[r²SCAN] amorphous In-Ga-Zn oxide (In:Ga:Zn = 3:2:1), O atom (bonded to 1 In and 3 Zn; 3.93 Å from the defect) at interstitial H (charge -1; as H on metal; nearest metals Zn at 1.8 Å, In at 1.9 Å, Ga at 2.6 Å, Ga at 3.0 Å and In at 3.0 Å) (remark: not checked against measurements; a learned potential made the glass; usually not the lowest form at this charge; without the cell's charged background, about 0.2 eV higher per unit of positive charge; with the core hole its sign may differ): initial-state O 1s binding-energy shift (relative to its element's mean in the defect-free film) = 0.15 eV, initial-state O 1s binding-energy shift (relative to the same atom without the defect) = -0.01 eV
[HSE] 3R-MoS₂ in R3m, molybdenum-site iron (Fe(Mo)) (remark: less sure for a partly filled d or f shell; a charge may not be stable; this method missed its lab check): transition level below conduction band (-1/-3) = 0.20 eV
[HSE] baddeleyite (ZrO₂), titanium–nitrogen defect pair (Ti(Zr)–N(O)), charge 0, spin 1/2, on the O site with 3 Zr at a mean 2.09 Å, about C1 symmetry, nucleus: Ti with 6 O at 1.86 to 2.35 Å and 1 N at 1.96 Å, part of the defect, 1.96 Å from the atom with the most spin (remark: this charge is never the stable one): net spin on the atom (in its Voronoi cell) = -0.029 electrons, net s spin on the atom (in its PAW sphere) = -0.002 electrons, net p spin on the atom (in its PAW sphere) = -0.001 electrons, net d spin on the atom (in its PAW sphere) = -0.032 electrons
[HSE] c-BN, vacancy–silicon defect pair (V(B)–Si(B)), charge +1, spin 3/2, about Cs symmetry, nucleus: N with 2 B at 1.52 Å and 1 Si at 1.65 Å, 2.6 Å from the atom with the most spin: isotropic ¹⁴N hyperfine coupling a = 19.1 MHz, axial ¹⁴N hyperfine coupling b (A∥ = a + 2b) = 5.32 MHz, quadrupole coupling eQVzz/h of ¹⁴N = -0.70 MHz, field-gradient asymmetry η = 0.06, net spin on the atom (in its Voronoi cell) = 0.307 electrons, net s spin on the atom (in its PAW sphere) = 0.023 electrons
[DFT-LDA] antipolar orthorhombic (Pbca) ZrO2 with Mg on 3.12% of the cation sites, compensating vacancies on 1.56% of the O sites and uncompensated vacancies on 3.12% of the O sites, stress-free, one quasi-random Zr31MgO61 cell (remark: not checked against measurements): energy relative to the polar Pca21 phase = -10.2 meV per formula unit
[LAK on r2SCAN geometries] amorphous GaZnO_x (Ga/Zn = 1/5), Zn atom (bonded to 4 O at 1.89 to 2.04 Å), non-defective cell, melt-quench realization 3 (remark: such values missed their lab check; a learned potential made the glass): quadrupole coupling C_Q of ⁶⁷Zn = -20.8 MHz
[HISS] zincblende AlAs in F-43m, aluminum-site titanium (Ti(Al)), M_tot = 0 μ_B at q = +1, M_tot = 1 μ_B at q = 0 (remark: this method missed its lab check): transition level above valence band (+1/0) = 0.47 eV, transition level below conduction band (+1/0) = 1.91 eV
[r²SCAN] Ru_i in amorphous SrTiO₃, q = 0 e, averaged over the simulation cells (remark: not checked against measurements; a learned potential made the glass; a lower path may be missing): barrier to migrate 10 Å from its lowest site = 2.88 eV
[optB86b-vdW on r2SCAN geometries] hexagonal HfB₂ in P6/mmm, aluminum diffusion by exchange with a vacancy, Hf-substitutional, in a pair with V_Hf, rich limits at Δμi = 0 or zero vacancy formation energy, whichever is reached first, without other compounds (remark: the same calculation in r2SCAN missed its lab check; may not be converged with the cell's size; an upper bound; a lower path may be missing; diffusion in real samples may be far faster): activation energy of diffusion with equilibrium vacancies (Hf-rich) = 10.08 eV, activation energy of diffusion with equilibrium vacancies (B-rich) = 6.96 eV
[LAK ΔSCF on r2SCAN geometries] amorphous 2:1:3 indium-gallium-zinc oxide, Zn atom (neighbours O at 1.96, 1.98, 2.14 and 2.37 Å; H at 1.61 Å; nearest metal Ga at 2.65 Å; 1.61 Å from the defect) at an O vacancy holding one H (charge -1; as H on metal; the missing O was bonded to 2 In, 1 Ga and 1 Zn; nearest metals In at 1.8 Å, In at 2.2 Å, Ga at 2.4 Å, Zn at 2.8 Å and Zn at 3.4 Å) (remark: not checked against measurements; a learned potential made the glass; it may ionize in a larger cell; metals trap two of the electrons, and in HSE06 such forms are almost never as stable as charge +1; includes a lasting rearrangement of the glass; without the cell's charged background, about 0.2 eV higher per unit of positive charge): core-level Zn 2p binding-energy shift (relative to its element's mean in the defect-free film) = 0.10 eV
[HSE06 ΔSCF on r2SCAN+rVV10 geometries] α-cristobalite SiO₂(101) with 4.9 Q³ silanols/nm², C atom (in C12H30HfN3; bonded to 2 H, N and C; one of 6 alike) of the adsorbed product of the step O-H* + Hf(NEt2)4 → O-Hf(NEt2)3* + HNEt2, adsorption density 0.61 nm⁻² (remark: not checked against measurements; the product may have lower forms): core-level C 1s binding-energy shift (relative to C bonded to 2 H, N and C in gaseous Hf(NEt2)4, a mean over 8 such atoms) = -0.14 eV
[RPBE//r2SCAN+rVV10] F-terminated α-Al₂O₃(0001) (10.2 F/nm²), reaction Al(dmae)* + F* + Hdmae(g) → Al(dmae)2* + HF(g) (dmae = 2-dimethylaminoethoxide) at a top Al atom (originally bonded to 3 F and 3 O), for a reconstructed variant of the surface, lateral cell area 1.37 nm² (remark: not checked against measurements; the surface has many rebuilt forms, and lower ones may exist): reaction energy of the ligand's uptake = 1.16 eV
[rev-vdW-DF2] the reaction Mo(C6H6)2* → Mo(C6H6)* + C6H6* on Si-terminated tetragonal MoSi2(112) precovered with 6.1 Cl per nm², 1.65 nm² cell (remark: this method missed its lab check on clean surfaces' barriers; the surface itself rearranges; includes a transfer of charge that depends on the cell, and is probably overstated; the barrier may be too high, as the path starts above the reactants' lowest state; the layer rearranges into a higher form than its reference, and a lower one may exist; the search may have missed a lower arrangement of the layer; may include a further rebuilding of the surface; only an estimate, as no saddle converged): activation barrier from the adsorbed reactant = 2.61 eV
[HSE06 + one-dimensional multiphonon theory] monoclinic InGaZnO₄ in P2/m, tungsten–tin defect pair (W(In)–Sn(In)), ordered cations, on the In site with 6 O neighbours (mean 2.19 Å) and the In site with 6 O neighbours (mean 2.19 Å), spin 1 μB at q = +3 and 2 μB at q = +2, metastable configuration at q = +2 (remark: the pair isn't bound at some charges; from an extrapolated curve; near or past the s-wave limit, so it only shows fast capture; such values missed their lab check badly, and real capture can be far faster): direct multiphonon capture cross-section at 300 K (electron capture at charge +3) = 6.8e-14 cm², direct multiphonon capture cross-section at 150 K (electron capture at charge +3) = 1.1e-13 cm², direct multiphonon capture coefficient at 300 K (electron capture at charge +3) = 1.6e-06 cm³/s, activation energy of the capture cross-section near 300 K (electron capture at charge +3) = -0.02 eV
[HSE06 ΔSCF on r2SCAN geometries] monoclinic HfO2 in P21/c, S on O's site next to Zr on Hf's site, charge +2, on the O site with 3 Hf at 2.04 to 2.14 Å, atom: O with 1 S at 1.71 Å, 2 Hf at 2.15 to 2.24 Å and 1 Zr at 2.28 Å, 1.7 Å from the defect (remark: such values missed their lab check): core-level O 1s binding-energy shift (relative to the same site in the perfect crystal) = 2.64 eV, core-level O 1s binding-energy shift (relative to the mean over O's sites in the perfect crystal) = 2.39 eV
[GGA-PBEsol] rock-salt-structured MgO with 4 Y-for-Mg substitutions and 2 Mg vacancies among 16 formula units, most favorable arrangement found, cell and ions relaxed, space group C2, pseudo-cubic axes with a ≤ b ≤ c, monodomain fixed-strain response at 0 K (remark: the same calculation in r2SCAN+rVV10 missed its lab check; r2SCAN+rVV10 misses the rise in permittivity seen in real (Be,Mg)O films): lowest principal static permittivity = 11.5, middle principal static permittivity = 27.7, highest principal static permittivity = 30.3
[harmonic transition-state theory on r2SCAN+rVV10//rev-vdW-DF2] CH₃CH(CH₃)OH* decomposition to CH₃C(CH₃)OH* + H* over Rh(111) in the presence of coadsorbed ethylcyclopentadienyl (EtCp) at 1.9 nm⁻², slab area 1.57 × 10⁻¹⁴ cm² per cell (remark: the same calculation in rev-vdW-DF2 missed its lab check on clean surfaces' barriers; the slab's lower magnetic state isn't used; may be too fast, as any rise to the separated fragments isn't counted): log10 of the forward rate constant in s⁻¹ (200 °C) = 5.6, log10 of the forward rate constant in s⁻¹ (300 °C) = 6.9, log10 of the forward rate constant in s⁻¹ (400 °C) = 7.8
[r2SCAN+rVV10] a bilayer of GaSe-type GaInS2 (S-In-Ga-S from the bottom) on SnSe2 in AbC CbbC stacking, sites lettered from the bottom, anions in capitals, strained to a common lattice (remark: not checked against measurements): energy relative to AbC AccA stacking = 71.17 meV per unit cell, interlayer spacing between the facing atomic planes = 3.789 Å, electrostatic potential step (vacuum above minus below) = 343.8 mV
[RPBE//rev-vdW-DF2] Ni(Me-amd)2 adsorbed on Al/Ni-terminated NiAl(110) precovered with 7.3 CH3 per nm², 1.64 nm² cell, Me-amd: N,N'-dimethylacetamidinate (remark: the same calculation in rev-vdW-DF2 missed its lab check on clean surfaces; the surface itself rearranges; a bond is so stretched that an adsorbate may be little more than its pieces; the layer rearranges into a higher form than its reference, and a lower one may exist): adsorption energy (negative if bound) = 2.57 eV, change in adsorption energy from the clean surface (positive if weaker) = 3.54 eV
[RPBE on rescaled r2SCAN geometries] an extra N atom in amorphous Ta4N, in one cell, at the highest saddle of the easiest endless path, with nearby atoms Ta 1.96, Ta 2.00, Ta 2.20, Ta 2.26, Ta 2.31 Å away, without zero-point energy (remark: not checked against measurements; exchange with the host's own atoms wasn't searched, and may be easier; for H in metallic glasses such barriers are mostly above the measured ones; a learned potential made the glass): activation energy of permeation (per atom, from N2 gas) = -0.42 eV, activation energy of diffusion = 1.69 eV
[r²SCAN] amorphous 5:1:3 indium-gallium-zinc oxide, Zn atom (bonded to 4 O; 2.87 Å from the defect) at an O vacancy (charge 0; the missing O was bonded to 2 In and 2 Zn; nearest metals Zn at 1.5 Å, In at 1.9 Å, In at 2.0 Å, Zn at 2.9 Å and Zn at 3.5 Å) (remark: such values missed their lab check; a learned potential made the glass; the structure isn't a minimum in HSE06): quadrupole coupling C_Q of ⁶⁷Zn = 21.5 MHz, field-gradient asymmetry η = 0.32
[rev-vdW-DF2//r2SCAN+rVV10] clean Si(001)-2×1, strained by +1.5% in its plane, neutral Ga atom on Si's site, 2.44 nm² cell (remark: r2SCAN+rVV10 missed its lab check; a bare dimer is flat rather than buckled in some state; may include the trapping of the dopant's carrier; on this stretched face a flat dimer may be lower): segregation energy from the ninth atomic layer to the sixth atomic layer (negative if favourable) = -0.03 eV
[HSE06 + transition-state theory with r2SCAN prefactors] H at an interstitial site in amorphous In-Si oxide (In:Si = 14:1 at. ratio), 152-atom supercell, sample 4 (remark: a learned potential made the glass; the activation energy is too high, to judge by measurements on In-Ga-Zn oxides): log10 of the defect's diffusivity in cm²/s (charge +1, at 100 °C) = -15.2, log10 of the defect's diffusivity in cm²/s (charge +1, at 200 °C) = -12.3, log10 of the defect's diffusivity in cm²/s (charge +1, at 300 °C) = -10.5, log10 of the defect's diffusivity in cm²/s (charge +1, at 400 °C) = -9.1
[r²SCAN] cubic InP in F-43m, vacancy–carbon defect pair (V(P)–C(P)), most stable configuration of each charge state: relaxation volume (charge +2, Fermi level at the valence band top) = 2.8 Å³, relaxation volume (charge +2, Fermi level at the conduction band bottom) = 30.2 Å³, slope of the formation energy with tensile biaxial strain in the (001) plane (charge +2, Fermi level at the valence band top, minimum over orientations) = -29 meV/%, slope of the formation energy with tensile biaxial strain in the (001) plane (charge +2, Fermi level at the valence band top, maximum over orientations) = -2 meV/%, slope of the formation energy with tensile strain under uniaxial stress along [110] (charge +2, Fermi level at the valence band top, minimum over orientations) = -27 meV/%, slope of the formation energy with tensile strain under uniaxial stress along [110] (charge +2, Fermi level at the valence band top, maximum over orientations) = -1 meV/%